r2SCAN+rVV10 predicts that AlN(0001), with three F for every four top Al atoms, after replacing 3.0 N per nm² by 3 F each (periodic surface cell, 1.00 nm² in area) (remark: a rebuilt layer, which a real surface needn't reach; the polar slab has an unscreened field) has a mean Bader charge before the modification, lifted surface Al bonded to 3 F of the added atoms of 2.53 e, a mean net Bader charge after modification, lifted surface Al atoms bonded to 3 added F atoms of 2.64 e, a mean length of the intact back bonds to F before the modification (lifted surface Al bonded to 3 F of the added atoms) of 1.837 Å and a mean length of the intact back bonds to F after the modification (lifted surface Al bonded to 3 F of the added atoms) of 1.859 Å.

r2SCAN+rVV10 predicts that the reaction Si-Si + H2S → Si-SH + H-Si of one molecule with one Si-Si bond in a-SiC:H with 42 at.% H (modeled as Si40C44H60) (at one 2.21 Å bond picked for a low transition state, with the attacked Si bonded to 1 H, 2 C and 1 Si, and the leaving Si to 3 C and 1 Si at angles of 88°, 100° and 115° to the bond) (remark: this method missed its lab check on reaction energies; the glass is a bond-switching model; other bonds change too; the attacked bond doesn't fully break) has a reaction energy relative to the gas-phase molecule and the pristine glass (negative = exothermic) of 0.96 eV.